Simulation summary

amorphous oxide of In and Zn in the atomic ratio 1:5, O atom (neighbours Zn at 1.97 Å (which has 4 O), Zn at 1.98 Å (4 O), Zn at 1.99 Å (4 O), In at 2.10 Å (5 O); 3.58 Å from the defect) at an O vacancy (charge +2; the missing O was bonded to 1 In and 2 Zn; nearest metals In at 2.1 Å, Zn at 2.3 Å, Zn at 2.4 Å, Zn at 3.1 Å and Zn at 3.1 Å) by LAK with a full core hole on r2SCAN geometries (remark: such values missed their lab check; a learned potential made the glass) -> O K-edge absorption onset shift relative to the same atom without the defect -0.23 eV, O K-edge NEXAFS centroid shift referenced to the same atom without the defect 0.00 eV